First-principles data

Sc₄AlN₅ (C2/m), (100) face, t_film = 9.0 Å by DFT-PBEsol -> avg. NN distance rNN 2.038 Å, height difference between the highest and lowest nuclei in the film 7.695 Å, shortest nearest-neighbor distance 1.877 Å
Ge₂BiSbTe₅ (Cm), (010) face, t_film = 12.3 Å by DFT-PBE -> avg. NN distance rNN 2.824 Å, height difference between the highest and lowest nuclei in the film 10.01 Å, shortest nearest-neighbor distance 2.740 Å